Compound  Space group  Case  Theory  Remark  Result
CsZnAs  P-6m2  neutral cesium-site vacancy, 36-atom supercell, referenced to the pure elements  GGA-PBEsol  doubtful  defect formation energy 1.62 eV
Mg12RhIn3  P4/mmm  aluminum-for-indium substitution (site 2 of 2), 16.7% Al doping  GGA-PBEsol  -  density of electronic states g(E) within roughly 0.4 eV on either side of the Fermi level 0.439 states/eV per atom
W3MoCrN5  P3m1  zirconium-for-tungsten substitution (site 2 of 3), 1 out of 12  HSE06 hybrid DFT  doubtful: the cells may differ in a second way, such as a distortion that only some of them made, so their differences needn't come from the stated change  substitution energy E_sub -4.37 eV
ordered Hf0.5Zr0.5N  P-6m2  (11-20) facet, 7.9 Å slab  r2SCAN meta-GGA  -  specific surface energy 2.64 J/m²